Simulation summary

tetragonal YRhPtSi2 (No. 119), neutral Rh vacancy, 25-atom supercell, referenced to the pure elements | r2SCAN | formation energy 1.84 eV